Relaxed structures from a DFT study of Ge on Al's site in Al4Sb3As (P-43m)

They can include metastable forms and reference structures, such as a clean host or a free molecule. Learned potentials proposed many of the starting structures, and made any amorphous part.

A periodic cell (Al23As6GeSb18, net moment 1 μB), relaxed in DD-RSH-CAM:
48
Lattice="-6.0351 -6.0351 6.0351 -6.0351 6.0351 6.0351 -6.0351 0 -12.0703" pbc="T T T"
Al -7.482 1.448 -7.497
Sb -9.009 -2.969 -6.023
As -12.069 0.006 -6.033
As -6.025 0.031 -6.042
Sb -9.053 3.023 -6.047
Ge -10.63 -4.565 -4.593
Al -7.448 -1.417 -4.57
Al -10.62 1.457 -4.585
Al -4.589 1.473 -4.59
Sb -12.053 -2.965 -2.972
Sb -6.031 -3.014 -3.015
Sb -15.082 -0.013 -3.016
Sb -9.051 0.006 -3.02
Sb -3.037 -0.002 -3.036
Sb -12.086 3.022 -3.019
Al -7.485 1.459 -1.452
Al -10.637 4.606 -1.46
Al -10.593 -1.422 -1.413
Al -4.587 -1.448 -1.449
Al -13.522 1.443 -1.439
Sb -9.037 -3.015 0.008
As -12.064 0.022 0.014
As -6.033 0.005 -0.009
Sb -9.06 3.032 -0.019
Al -13.524 -1.434 1.436
Al -4.582 1.44 1.438
Al -7.492 4.581 1.447
Al -7.472 -1.444 1.453
Al -10.611 1.466 1.455
Sb -12.079 -3 3.017
Sb -6.04 -3.026 3.024
Sb -15.062 0.024 3.04
Sb -9.047 0.001 3.019
Sb -3.021 -0.017 3.018
Sb -6.043 2.996 2.994
Al -7.5 -4.61 4.569
Al -4.596 -1.455 4.596
Al -10.614 -1.449 4.59
Al -13.493 1.462 4.608
Al -7.484 1.452 4.587
Al -4.599 4.557 4.554
Sb -9.043 -3.024 6.028
Sb -9.078 2.996 6.03
As -6.103 5.947 5.96
As -12.064 -0.014 6.052
Al -7.474 -1.454 7.474
Al -10.625 1.434 7.495
Al -7.515 4.557 7.466
